Calculated properties

| Formula | System | Method | Remark | E_seg relative to a substitutional site in bulk Mo (negative if bound) [eV] |
|---|---|---|---|---|
| Ti at the Σ3 (111)[1-10] symmetric tilt grain boundary of bcc Mo | substituting on the most compressed Mo site, one solute atom per 0.69 nm² | r²SCAN | this method missed its lab check | 0.57 |